Simulation summary

trigonal Hf3CPN in P-3m1, #164 | r2SCAN meta-GGA | Hf 5d contribution to N(E_F) in states per eV per Hf atom 0.38 | C 2p contribution to N(E_F) in states per eV per C atom 0.043 | P 3p contribution to N(E_F) in states per eV per P atom 0.081 | N 2p contribution to N(E_F) in states per eV per N atom 0.12